Calculated properties

With r²SCAN, we obtain for Sb-121 Mossbauer data on K₃Sb₄O₁₀(BO₃) [P1̄, triclinic] an average Mössbauer isomer shift (IS) referenced to InSb of 8.35 mm/s.

With r²SCAN, we obtain for Zr3IrPtAuZn3 [P-6] an intraband plasma frequency of 3.33 eV, a root mean square (RMS) electron velocity on the Fermi surface of 4.06 ×10⁵ m/s, a ρ·λ of 19.4 ×10⁻¹⁶ Ω m², a plasma frequency along the direction where it is lowest of 2.48 eV, a largest principal plasma frequency of 4.58 eV and a ρλ product along the best axis of 11.1 ×10⁻¹⁶ Ω m².